Simulation summary

the reactant complex of the gas-phase ligand exchange MoCp(CO)2(NO) + Al(CH3)3 → Mo(CH3)(CO)2(NO) + Al(CH3)2Cp (singlet) was studied in PBE0-D3(BJ)//ωB97X-D3(BJ) (remark: not checked against measurements), where its relative enthalpy at 298 K (vs. separated reactants) equals -44.8 kJ/mol. Within PBE0-D3(BJ)//ωB97X-D3(BJ), the product complex of the gas-phase silylation Mo(CH2CHCH2)Cp(CO)2 + SiH2Cl2 → Mo(SiHCl2)Cp(CO)2 + CH3CHCH2 (singlet) (remark: not checked against measurements) is found to have a relative enthalpy at 298 K (vs. separated reactants) of -75.4 kJ/mol. Within PBE0-D3(BJ)//ωB97X-D3(BJ), the pre-reaction complex of the gas-phase protolysis WBr4F + HF → WBr3F2 + HBr (2S+1 = 2) (remark: not checked against measurements; strong spin-orbit coupling is left out) is found to have a relative enthalpy at 298 K (vs. separated reactants) of -20.0 kJ/mol. an intermediate of the gas-phase ligand exchange Nb(N(CH3)2)5 + Al(CH3)3 → Nb(N(CH3)2)4(CH3) + Al(N(CH3)2)(CH3)2 (singlet, with both the old and the new bonds, off the path) was studied in PBE0-D3(BJ)//ωB97X-D3(BJ) (remark: not checked against measurements), where its relative enthalpy at 298 K (vs. separated reactants) equals -72.3 kJ/mol. the reactant complex of the gas-phase protolysis Nb(N(CH3)2)5 + N2H4 → Nb(N(CH3)2)4(NH2NH) + HN(CH3)2 (singlet) was studied in ωB97M-V//ωB97X-D3(BJ) (remark: not checked against measurements), where its relative enthalpy at 298 K (vs. separated reactants) equals -44.4 kJ/mol. Within ωB97M-V//ωB97X-D3(BJ), the reactant complex (RC) of the protolysis IrF$_6$(g) + H$_2$O$_2$(g) → Ir(OOH)F$_5$(g) + HF(g) (quartet) (remark: not checked against measurements; strong spin-orbit coupling is left out) is found to have a relative enthalpy at 298 K (vs. separated reactants) of -124.0 kJ/mol. an intermediate of the gas-phase abstraction IrF6 + GeH3 → IrF5 + GeH3F (triplet, with both the old and the new bonds, off the path) was studied in PBE0-D3(BJ)//ωB97X-D3(BJ) (remark: not checked against measurements; strong spin-orbit coupling is left out), where its relative enthalpy at 298 K (vs. separated reactants) equals -322.8 kJ/mol. the product complex of the gas-phase ligand exchange Ru(Me-amd)2(CO)2 + SiH2I2 → Ru(Me-amd)I(CO)2 + SiH2IN(C(CH3)(NCH3))(CH3) (singlet; Me-amd: N,N'-dimethylacetamidinate) was studied in ωB97M-V//ωB97X-D3(BJ) (remark: not checked against measurements), where its relative enthalpy at 298 K (vs. separated reactants) equals -127.9 kJ/mol. the reactant complex of the gas-phase protolysis Sc(acac)3 + CH3OH → Sc(CH3O)(acac)2 + Hacac (singlet; Hacac: acetylacetone (enol), acac: acetylacetonate) was studied in PBE0-D3(BJ)//ωB97X-D3(BJ) (remark: not checked against measurements), where its relative enthalpy at 298 K (vs. separated reactants) equals -36.3 kJ/mol. an intermediate of the gas-phase ligand exchange Ti(N(CH3)2)2Cl2 + SiH2Cl2 → Ti(N(CH3)2)Cl3 + SiH2ClN(CH3)2 (singlet, with both the old and the new bonds) was studied in ωB97M-V//ωB97X-D3(BJ) (remark: not checked against measurements), where its relative enthalpy at 298 K (vs. separated reactants) equals -0.9 kJ/mol. Within ωB97M-V//ωB97X-D3(BJ), the reactant complex of the gas-phase oxidative addition Mo(EtCp)2 + CH3CH2I → Mo(C2H5)(EtCp)2I (triplet) (remark: not checked against measurements) is found to have a relative enthalpy at 298 K (vs. separated reactants) of -17.9 kJ/mol. the product complex of the gas-phase ligand exchange Ru(acac)3 + BH3 → RuH(acac)2 + BH2OC(CH3)(CHC(CH3)(O)) (doublet; acac: acetylacetonate) was studied in PBE0-D3(BJ)//ωB97X-D3(BJ) (remark: not checked against measurements), where its relative enthalpy at 298 K (vs. separated reactants) equals -134.5 kJ/mol. the reactant complex of the gas-phase abstraction TaI5 + GeH3 → TaI4 + GeH3I (doublet) was studied in ωB97M-V//ωB97X-D3(BJ) (remark: not checked against measurements; strong spin-orbit coupling is left out), where its relative enthalpy at 298 K (vs. separated reactants) equals -25.5 kJ/mol. the product complex of the gas-phase abstraction Co(acac)2 + OH → Co(CH3C(O)CHC(CH2)O)(acac) + H2O (quintet; acac: acetylacetonate) was studied in ωB97M-V//ωB97X-D3(BJ) (remark: not checked against measurements), where its relative enthalpy at 298 K (vs. separated reactants) equals -122.6 kJ/mol. the gas-phase Sc(C$_2$H$_5$)$_2$Br···Zn(C$_2$H$_5$)$_2$ adduct formed prior to ligand exchange to Sc(C$_2$H$_5$)$_3$ and Zn(C$_2$H$_5$)Br (singlet) was studied in PBE0-D3(BJ)//ωB97X-D3(BJ) (remark: not checked against measurements), where its relative enthalpy at 298 K (vs. separated reactants) equals -109.5 kJ/mol. the product complex of the gas-phase protolysis Zr(N(CH3)2)4 + HCOOH → Zr(N(CH3)2)3(HCOO) + HN(CH3)2 (singlet) was studied in ωB97M-V//ωB97X-D3(BJ) (remark: not checked against measurements), where its relative enthalpy at 298 K (vs. separated reactants) equals -187.8 kJ/mol.